DFT results

We ran r²SCAN molecular dynamics on one impact of a neutral 25 eV He atom on pristine tungsten (100) surface (incident along the normal, on a line that passes 1.19 Å from W at the top and 1.11 Å from W 1.5 Å below the top, slab at 0 K) (remark: one trajectory, not a mean) and found that its final kinetic energy Ek of the atoms left behind after a 100 fs simulation is 0.82 eV, its increase in potential energy at the end of the 100 fs run is 0.96 eV and its energy transferred to the surrounding solid, modelled by damping, over the full 100 fs trajectory is 0.04 eV. We ran r²SCAN molecular dynamics on one impact of a neutral 50 eV Ar atom on Si(100)-2×1 fully covered by Br-Si-Si-Br dimers (incident along the normal, aimed at a point 0.1 Å from the highest atom, which is Br, on a line that passes 0.10 Å from Br 2.1 Å above the top and 0.70 Å from Si at the top, slab at 0 K) (remark: one trajectory, not a mean) and found that its final kinetic energy Ek of the atoms left behind after a 607 fs simulation is 9.77 eV, its increase in potential energy at the end of the 607 fs run is 16.38 eV and its energy transferred to the surrounding solid, modelled by damping, over the full 607 fs trajectory is 15.82 eV.